Na in Im-3m by WC → density of states within about 0.2 eV of the Fermi level 0.462 states/eV per atom, mean Fermi velocity 10.66 10⁵ m/s